First-principles data

Within r²SCAN, the recoil ejection of SiH from the surface of α-cristobalite SiO2(101) with 4.9 Si-H per nm² (kick along the outward normal to the group SiH as a whole, which has 3 Si-O bonds to the surface and whose Si lies 1.35 Å below the highest atom, 1.63 nm² cell at 0 K) is found to have a mean length of its Si-O bonds to the surface (before the kick) of 1.62 Å, a Si-H bond length within the group (before the kick) of 1.47 Å, a total Bader charge of the group (before the kick) of 2.44 e, a Bader charge of the kicked Si (before the kick) of 3.09 e and a mean Bader charge of the O bonded to it (before the kick) of -1.62 e.